At the rev-vdW-DF2 level, BH2N(C(CH3)(NCH3))(CH3) adsorbed on Ir(111) (remark: a bond is so stretched that an adsorbate may be little more than its pieces; some starts fell apart, so it may be short-lived) shows a smallest bond length between B of the adsorbate and Ir of the surface of 2.17 Å, a smallest bond length between H of the adsorbate and Ir of the surface of 1.66 Å, a smallest bond length between N of the adsorbate and Ir of the surface of 2.09 Å, a smallest bond length between C of the adsorbate and Ir of the surface of 2.08 Å, a d(B–H) in the adsorbate of 1.21 Å and a d(B–N) in the adsorbate of 1.52 Å.